| compound | case | functional | remark | result |
|---|---|---|---|---|
| Si0.5Ge0.5(100)-(2×1) with H-capped dimers (one H per dimer atom) and adsorbed BH3 | coverage 0.82 per nm², intact | rev-vdW-DF2//r2SCAN+rVV10 | not checked against measurements; one random arrangement of the alloy | adsorption energy (against half a free B2H6 molecule) 0.19 eV |
| a-InGaZnO4 obtained at a quenching rate of 3 K ps⁻¹ | O atom (bonded to 1 In, 1 Ga and 1 Zn at 1.83 to 2.12 Å), defect-free, quenched sample 2 | LAK on r2SCAN geometries | such values missed their lab check; a learned potential made the glass | quadrupole coupling C_Q of ¹⁷O 3.28 MHz |
| β-Si3N4(0001) with 6.0 OH/nm² and 6.0 NH/nm² | reaction O-H* + HfCp(OMe)3 → O-Hf(C5H5)(OMe)2* + MeOH (HfCp(OMe)3 = (cyclopentadienyl)trimethoxohafnium), 1.50 nm² cell | HSE06-D3(BJ)//r2SCAN+rVV10 | not checked against measurements; the slab has a lower form | reaction energy (from the separated reactants to the adsorbed products) -1.63 eV; reaction energy (from the separated reactants to the separated products) -1.08 eV; desorption energy of the gaseous product 0.55 eV |
| gas-phase reaction InBr3(NMe3) → InBr3 + NMe3 | - | PBE0-D3(BJ) | this method missed its lab check | bond dissociation enthalpy at 298 K 136.6 kJ/mol; reaction entropy at 298 K and 1 bar 170 J/(mol K) |
| Ge_Al in RuAl(110) (top surface layer, Al/Ru-terminated) | - | BEEF-vdW on rescaled rev-vdW-DF2 geometries | the same calculation in rev-vdW-DF2 missed its lab check on pure metals | substitution energy (Ge taken from solid Ge, Al returned to solid Al) -0.02 eV; segregation energy (from the like site 4.2 Å deep, negative if this site is favored) -0.60 eV |
| pristine Ru(0001) | C atom (in C4O4W; bonded to O and W, and to 2 Ru of the surface; one of 2 alike) of the adsorbed product of the step W(CO)5* → W(CO)4* + CO* (earlier: W(CO)6 dissociates at its bond to CO), coverage 0.99 per nm² | r2SCAN on r2SCAN+rVV10 geometries | the product may have lower forms | Bader charge of C (ground state) 0.42 e; Bader charge of C (with the core hole, counting its charge) -0.26 e; adsorbate's gain of Bader electrons with the core hole (which overstates the charge transfer) 1.08; range of the initial-state C 1s shifts over the like atoms (highest less lowest) 0.06 eV |
| amorphous TiO2 with 4.1 OH per 100 Å² of surface | reaction Ru(acac)3 → Ru(acac)2* + acac* (Ru(acac)3 = tris(acetylacetonato)ruthenium), 1.46 nm² cell, gas at 10 Pa | transition-state theory on rev-vdW-DF2//r2SCAN+rVV10 | this method missed its lab check on sticking probabilities; a lower, reacted state exists; one patch of a glass that a learned potential made; the product can fall back, so it assumes a further step that takes 1 s; with estimated vibrations | log10 of the net rate per site in s⁻¹, ignoring competing reactions (150 °C) -9.8; log10 of the net rate per site in s⁻¹, ignoring competing reactions (250 °C) -11.2; log10 of the net rate per site in s⁻¹, ignoring competing reactions (350 °C) -12.2; log10 of the net rate per site in s⁻¹, ignoring competing reactions (450 °C) -12.9 |
| amidinate ligand loss from Al(CH3CH(CH2)CH3)2(Me-amd)* to give Al(CH3CH(CH2)CH3)2* and Me-amd* on Al/Co-terminated CoAl(110) | Me-amd: N,N'-dimethylacetamidinate | r2SCAN+rVV10//rev-vdW-DF2 | the same calculation in rev-vdW-DF2 missed its lab check; the slab's lower magnetic state isn't used | energy of the transition state relative to the gas-phase reactant -2.29 eV |